formula	symmetry	system	method	remark	total magnetic moment per cell [μB]	largest atomic spin magnetic moment [μB]
Ga2SeS	P-6m2	Cl substituting for S, 1 in 8	r2SCAN+rVV10	doubtful: the moment doesn't fit the electron count, so bands are partly filled on this k-mesh	0.778	0.060
silicon dioxide	C2	N at the O position (N_O) (site 5 of 5), 1 out of 24	GGA-PBEsol	-	1	0.534